Calculated properties

* boron trioxide (P1, #1): r²SCAN electronic permittivity by r2SCAN 2.91
* Mg2TaO3(BO3) (Cmcm, #63): r²SCAN electronic permittivity by r2SCAN 3.53